We ran HSE06 on PbZn3Se2Te2 (Cm) and found that its mean distance from the Pb site to its 4 nearest neighbours is 2.945 Å. When MoNi2Al (P4/mmm) ([110]–[001] shear strain: +4.5%) is calculated with SCAN+rVV10, the density of states within about 0.2 eV of the Fermi level is 0.760 states/eV per atom, the mean Fermi velocity is 3.796 10⁵ m/s, the energy relative to the unstrained cell is 12.09 meV/atom and the shear stress is 7.006 GPa. We ran PBEsol on Ti2N (R-3m) and found that its density of states within about 0.2 eV of the Fermi level is 0.790 states/eV per atom and its mean Fermi velocity is 3.110 10⁵ m/s. When PtNiCu2 (I4/mmm) is calculated with PET-OMat-S (machine-learned potential), the volume is 12.6 Å³ per atom. When Pb2CdS3 (Immm) is calculated with LDA, the calculated band gap is 0.42 eV. When CaSiAs2 (I-42d) is calculated with mBEEF, the mean electron mass is 0.49 electron masses. We ran HSE06 on AlGa3GeO8 (Cm) and found that its calculated band gap is 4.60 eV. We ran r2SCAN on LaNbO4 (I4_1/amd) and found that its lowest optical phonon at the zone centre (negative if imaginary) is 79.20 cm⁻¹, its mean lattice thermal conductivity at 300 K is 5.814 W/(m K), its lattice thermal conductivity across the c axis at 300 K is 5.206 W/(m K), its lattice thermal conductivity along the c axis at 300 K is 7.032 W/(m K) and its mean lattice thermal conductivity at 300 K with a single isotope of each element is 5.817 W/(m K). When α-MgH2 (P4_2/mnm) is calculated with r2SCAN, the elastic constant C33 is 144.2 GPa, the elastic constant C44 is 41.18 GPa, the Poisson's ratio (Hill average) is 0.212, the longitudinal speed of sound in a polycrystal is 8.490 km/s, the transverse speed of sound in a polycrystal is 5.130 km/s and the elastic Debye temperature is 784.6 K. When BaLaZn4 (P6/mmm) is calculated with HSE06, the density of states within about 0.4 eV of the Fermi level is 0.675 states/eV per atom. We ran PBEsol+DMFT on TiZn5 (Cmmm) and found that its largest lasting moment of a d shell in the paramagnet is 0.387 μB, its largest instantaneous moment of a d shell is 1.815 μB and its mass enhancement of the quasiparticles is 1.267. We ran PBEsol on CaLaNO (R3m) (remark: without LO-TO splitting) and found that its top optical phonon is 480 cm⁻¹. We ran HLE17 on BaNiF6 (R-3) (remark: doubtful) and found that its mean electron mass is 3.48 electron masses. We ran MS2 on KAg2RhF6 (R-3) (remark: doubtful: it includes the strain energy of another functional's geometry) and found that its energy of formation is -1.61 eV per atom. When Mg2ZnO3 (I4/mmm) (at 8 GPa) is calculated with HSE06+BSE, the refractive index at 589 nm with excitons is 1.881. When CaI2 (P-62m) is calculated with LDA, the volume is 31.8 Å³ per atom.